Computed values

Task: estimate the PBEsol+U result for Ba$_{2}$ZrTiO$_{6}$ (No. 123) (+1% biaxial strain in the (100) plane).
Answer: computed smallest direct gap 2.317 eV

Q: What does LDA give for GdYN$_{2}$ (No. 123)?
A: The density of states within about 0.2 eV of the Fermi level is 0.042 states/eV per atom, the spin polarisation near the Fermi level is 54.58 % and the largest spin moment on one atom is 6.917 μB.